Task: estimate the DFT-PBE result for a free-standing 2D crystal of 1T-hafnium diselenide [P-3m1] (layer count 4).
Answer: ionisation energy 5.7 eV

Q: What does DFT-PBE give for the orthorhombic Ga3Al2P3As2(100) surface [Imm2] (5.9 Å slab)?
A: The ionisation energy is 5.2 eV.

Task: estimate the HSE06@PBE result for the orthorhombic ordered Sn0.25Si0.75(100) surface [Pmn2_1] (H-passivated thin film, t = 6.0 Å).
Answer: ionisation energy 5.1 eV

Task: estimate the PBE+D3(BJ) result for a free-standing 2D crystal of monoclinic Mo3SeS5 [Cm] (layer count 1) (remark: doubtful).
Answer: ionisation energy 5.6 eV

Task: estimate the DFT (LDA) result for a film, in (001) orientation, of Mg2ZnO3 (magnesium zinc oxide) (~9 Å thick ({110} of the parent cubic lattice)).
Answer: ionisation energy 4.3 eV

Task: estimate the PBE+D3(BJ) result for a free-standing 2D crystal of monoclinic ordered MoSe0.5S1.5 [Cm] (layer count 1).
Answer: ionisation energy 5.7 eV

Q: What does revTPSS give for a free-standing 2D crystal of GeSb2STe3 (remark: doubtful)?
A: The ionisation energy is 4.4 eV.

Q: What does HSE06@PBE give for a (110) film of HgTe (about 12 Å thick, with Se for the outermost Te)?
A: The ionisation energy is 5.4 eV.

Task: estimate the DFT-PBE result for the (100) surface of GeSiN2O [P21] (4.8 Å film).
Answer: ionisation energy 7.1 eV

Task: estimate the HSE06@PBE result for the trigonal ordered Al0.5Ga0.5P(11-20) surface [P3m1] (7.8 Å slab).
Answer: ionisation energy 6.1 eV

Task: estimate the PBEsol+D3 result for the (110) surface of zinc-blende HgSe [F-43m] (8.7 Å film).
Answer: ionisation energy 5.2 eV
In the lab, HgSe (F-43m) shows an ionisation energy of 5.8 eV (photoelectric threshold).

Q: What does PBE+D3(BJ) give for the trigonal ordered AlP0.5As0.5(11-20) surface [P3m1] (5.9 Å slab)?
A: The ionisation energy is 5.6 eV.

Q: What does PBE+D4 give for a free-standing 2D crystal of monoclinic BiSbS3 [Cm] (layer count 1) (remark: doubtful)?
A: The ionisation energy is 6.3 eV.

Task: estimate the r2SCAN+D3(BJ) result for the (100) surface of Ga2Te5 [I4/m] (11.8 Å film).
Answer: ionisation energy 5.7 eV

Task: estimate the LAK result for a free-standing 2D crystal of monoclinic indium monoselenide (layer count 2).
Answer: ionisation energy 5.7 eV

Q: What does HSE06@PBE give for the alpha-gallium oxide(10-11) surface [R-3c] (8.3 Å slab)?
A: The ionisation energy is 8.7 eV.